{"compound": "GaN (space group P6_3mc) doped with 9.2×10²⁰ cm⁻³ of Cd replacing 2.08% of the Ga atoms", "system": "neutral dopants in a periodic supercell, undoped r2SCAN lattice parameters, without SOC", "method": "TASK on r²SCAN geometries", "remark": "the same calculation in HSE06 missed its lab check; the mass is rough, as the band is strongly mixed", "optical effective mass of the valence-band holes [m_e]": 1.94, "ω_p (unscreened) [eV]": 0.807}